According to r2SCAN meta-GGA, AgBe4SbO7 [P6_3mc] has a calculated direct gap Eg,dir with spin-orbit coupling included of 2.98 eV. According to r²SCAN+rVV10, AuIn5Se8 [C2] has a calculated direct gap Eg,dir with spin-orbit coupling included of 0.22 eV. According to r2SCAN meta-GGA, Cs2Ca(TeO3)2 [R-3m] has a calculated direct gap Eg,dir with spin-orbit coupling included of 4.25 eV. According to r2SCAN meta-GGA, TlNbV2O8 [Pnma] has a calculated direct gap Eg,dir with spin-orbit coupling included of 2.87 eV. At the r²SCAN+rVV10 level, Ga2SbTe4 [P4/nnc] shows a calculated direct gap Eg,dir with spin-orbit coupling included of 0.93 eV. At the r2SCAN meta-GGA level, Ba3SrRe2N6 [P-3m1] shows a calculated direct gap Eg,dir with spin-orbit coupling included of 2.33 eV. According to r2SCAN meta-GGA, NaTa2Si2O8(PO4) [Cc] has a calculated direct gap Eg,dir with spin-orbit coupling included of 4.42 eV. According to r²SCAN+rVV10, C12H8I4N2O2Ru [P-1] has a calculated direct gap Eg,dir with spin-orbit coupling included of 1.72 eV. At the r²SCAN+rVV10 level, Cs4ZnSb2 [R-3m] shows a calculated direct gap Eg,dir with spin-orbit coupling included of 1.29 eV. According to r2SCAN meta-GGA, Na3Y3HfS8 [R-3m] has a calculated direct gap Eg,dir with spin-orbit coupling included of 2.30 eV. According to r²SCAN+rVV10, Cs4AuH3 [Pmmm] has a calculated direct gap Eg,dir with spin-orbit coupling included of 1.69 eV. According to r2SCAN meta-GGA, Na2La2PtO6 [C2] has a calculated direct gap Eg,dir with spin-orbit coupling included of 2.55 eV. According to r2SCAN meta-GGA, TlBa3RhO6 [R-3c] has a calculated direct gap Eg,dir with spin-orbit coupling included of 1.07 eV. According to r2SCAN meta-GGA, MgSn2O2(PO4)2 [Fdd2] has a calculated direct gap Eg,dir with spin-orbit coupling included of 3.63 eV. According to r2SCAN meta-GGA, KLiPbF6 [P-31c] has a calculated direct gap Eg,dir with spin-orbit coupling included of 4.46 eV. According to r2SCAN meta-GGA, KCa2IO6 [Pmn2_1] has a calculated direct gap Eg,dir with spin-orbit coupling included of 3.57 eV. At the r²SCAN+rVV10 level, TlCd2InBr6 [C2/c] shows a calculated direct gap Eg,dir with spin-orbit coupling included of 2.25 eV. At the r²SCAN+rVV10 level, KPb2BiCl8 [P2/m] shows a calculated direct gap Eg,dir with spin-orbit coupling included of 2.57 eV. At the r²SCAN+rVV10 level, Hg2SeBrCl [C2/m] shows a calculated direct gap Eg,dir with spin-orbit coupling included of 1.86 eV. At the r2SCAN meta-GGA level, ThRu4Sb12 [Im-3] shows a calculated direct gap Eg,dir with spin-orbit coupling included of 0.74 eV. According to r²SCAN+rVV10, Sr4SnTe5 [I4] has a calculated direct gap Eg,dir with spin-orbit coupling included of 1.89 eV. At the r²SCAN+rVV10 level, C4H2N2O2STl2 [P2_1/c] shows a calculated direct gap Eg,dir with spin-orbit coupling included of 2.64 eV. At the r²SCAN+rVV10 level, Rb2KGaBi2 [Ibam] shows a calculated direct gap Eg,dir with spin-orbit coupling included of 0.07 eV. At the r²SCAN+rVV10 level, Cs2CeHg2S5 [P2/c] shows a calculated direct gap Eg,dir with spin-orbit coupling included of 1.13 eV. According to r²SCAN+rVV10, Cs2Rb2TeSe [P4mm] has a calculated direct gap Eg,dir with spin-orbit coupling included of 1.98 eV. At the r²SCAN+rVV10 level, YCuTe2 [P-42_1m] shows a calculated direct gap Eg,dir with spin-orbit coupling included of 0.77 eV. At the r²SCAN+rVV10 level, LiAgGa2Te4 [I-4] shows a calculated direct gap Eg,dir with spin-orbit coupling included of 1.33 eV. According to r2SCAN meta-GGA, RbTlMo2O8 [P-3m1] has a calculated direct gap Eg,dir with spin-orbit coupling included of 3.67 eV. According to r²SCAN+rVV10, Ag2HgSn2Br6 [P-1] has a calculated direct gap Eg,dir with spin-orbit coupling included of 1.67 eV. According to r²SCAN+rVV10, Ag2Ge3Te4 [C2/m] has a calculated direct gap Eg,dir with spin-orbit coupling included of 0.78 eV. According to r²SCAN+rVV10, CsLaHgS3 [Cmcm] has a calculated direct gap Eg,dir with spin-orbit coupling included of 2.29 eV. At the r²SCAN+rVV10 level, panichiite (ammonium stannic chloride) shows a calculated direct gap Eg,dir with spin-orbit coupling included of 2.77 eV.